formula  space group  method  result
Zr$_{4}$AuC$_{3}$  P6$_{3}$/mmc, no. 194  r²SCAN  wavelength (dip in reflectance) 440 nm; reflectance (dip in reflectance) 42 %
DySbI$_{6}$  C2, no. 5  r²SCAN+rVV10  formation energy -0.99 eV/atom
CsNpPo$_{2}$  P6$_{3}$/mmc, no. 194  r²SCAN+rVV10  electron density of states mass 0.92 m_e; effective density of conduction states at 300 K 2.2e+19 per cm³; distance to the next conduction band of its spin 0.00 eV; hole mass 0.70 m_e; hole density of states mass 2.3 m_e; effective density of valence states at 300 K 8.5e+19 per cm³
Ag2CoF6  P42/mnm  r²SCAN+U  mean Bader charge (Ag) 1.09 e; mean Bader charge (Co) 1.98 e; mean Bader charge (F) -0.69 e
Ba2Zn3Al4Ge  P-4m2  r²SCAN  states at the Fermi level per eV per atom of its element (Ba 5d) 0.42; states at the Fermi level per eV per atom of its element (Zn 3d) 0.010; states at the Fermi level per eV per atom of its element (Al 3p) 0.37; states at the Fermi level per eV per atom of its element (Ge 4s) 0.037; states at the Fermi level per eV per atom of its element (Ge 4p) 0.16
K$_{3}$Ag$_{3}$As$_{2}$  R$\bar{3}$m, no. 166  r²SCAN+rVV10  mean Bader basin volume (K) 22.2 Å³; mean Bader basin volume (Ag) 25.2 Å³; mean Bader basin volume (As) 36.3 Å³
AcNpO$_{5}$  Immm, no. 71  HSE06  calculated least direct gap 3.11 eV; calculated band gap with spin-orbit coupling 2.44 eV; calculated least direct gap with spin-orbit coupling 2.68 eV
TaFePt$_{6}$  P4/mmm, no. 123  r²SCAN  field gradient Vzz (Ta) -2.37 ×10²¹ V/m²; field gradient's asymmetry (Ta) 0.00; quadrupole coupling size (Ta) 181 MHz; highest NQR line (Ta) 38.9 MHz; field gradient Vzz (Fe) -2.37 ×10²¹ V/m²; field gradient's asymmetry (Fe) 0.00